First-principles data

Ta4NbIn (No. 12) by DFT (r2SCAN) → N(EF) 0.69 per eV per atom
Zn5Ga2 (No. 72) by DFT (r2SCAN) → N(EF) 0.27 per eV per atom